formula & symmetry & functional & result & measured \\
\hline
hexagonal La$_3$RhPd$_2$Sn$_3$ & No. 189 & r²SCAN & mean Bader charge on lanthanum atoms 1.45 e; mean Bader charge on rhodium atoms -1.06 e; mean Bader charge on palladium atoms -1.20 e; mean Bader charge on tin atoms -0.30 e & - \\
monoclinic GaAl$_2$N$_3$ & No. 9 & r²SCAN + SOC & energy separation of the spin-split valence bands 0.00 meV; conduction-band spin splitting Δ$_c$ 0.00 meV & - \\
hexagonal platinum (Pt) & No. 194 & r²SCAN & theoretical density 21.1 g/cc & Pt (native platinum, Fm-3m): density = 21.45 g/cm³ \\
monoclinic Rh$_3$Ir$_4$Pt$_2$ & No. 12 & r²SCAN & 450 nm reflectance 76 %; 550 nm reflectance 78 %; 633 nm reflectance 78 %; 650 nm reflectance 78 % & - \\
cubic HgCd$_3$F$_8$ & No. 221 & r²SCAN shifted to the HSE06 gap & direct-transition absorption onset at α = 10 × 10⁴ cm⁻¹ 5.73 eV; direct optical absorption coefficient α at λ = 589 nm 0.00 per μm; ideal PCE at 0.5 μm absorber thickness (direct transitions only) 0.0 % & - \\
monoclinic Na$_2$CuCl$_4$ & No. 12 & r²SCAN & enthalpy of formation -1.5 eV/atom & - \\
monoclinic C$_{10}$H$_{12}$IN$_3$O$_6$S & No. 11 & r²SCAN+rVV10 & average electron effective mass 36.00 m0 & - \\
monoclinic C$_9$H$_{12}$O$_3$S & No. 4 & r²SCAN+rVV10 & E(VB) − E(VB−1) 0.00 eV & - \\
VPt3 & Pmmn & r²SCAN & nearest-neighbour bond length d(V–Pt) 2.70 Å; nearest-neighbour Pt–Pt distance 2.73 Å & - \\
triclinic C$_{10}$H$_7$Br$_2$NO$_2$ & No. 2 & HSE06 & computed E$_g$ (direct) 4.08 eV; computed E$_g$ (with SOC) 4.08 eV & - \\
trigonal LaGaPoO$_6$ & No. 163 & r²SCAN & electron occupation of the 5d subshell per lanthanum atom 1.0; DOS-weighted average of E − E$_{VBM}$ over occupied La 5d states -2.21 eV; electron occupation of the 4f subshell per lanthanum atom 0.2; DOS-weighted average of E − E$_{VBM}$ over occupied La 4f states -1.16 eV; electron occupation of the 4s subshell per gallium atom 0.5; DOS-weighted average of E − E$_{VBM}$ over occupied Ga 4s states -4.92 eV & - \\
monoclinic Sr$_2$Al$_2$Si & No. 12 & r²SCAN & 450 nm reflectance 41 %; 550 nm reflectance 46 %; 633 nm reflectance 45 %; 650 nm reflectance 45 % & - \\
hexagonal La$_2$PdSi$_3$ & No. 191 & r²SCAN & bulk modulus B 96 GPa & - \\
Fe2WO6 & Pbcn & r²SCAN+U & electric field gradient V$_{zz}$ at W 10.2 ×10²¹ V/m²; asymmetry parameter of the electric field gradient at W 0.12 & - \\
orthorhombic C$_{13}$H$_{12}$S$_2$ & No. 18 & r²SCAN+rVV10 & modulus of rigidity (G) 4.6 GPa; Young's modulus 12.3 GPa; Poisson coefficient 0.32; theoretical density 1.45 g/cc; inverse volume compressibility 11.6 GPa; universal elastic anisotropy index 2.9 & - \\
tetragonal Hf$_2$Fe & No. 140 & r²SCAN & maximum sphere-projected spin moment 1.09 Bohr magnetons & - \\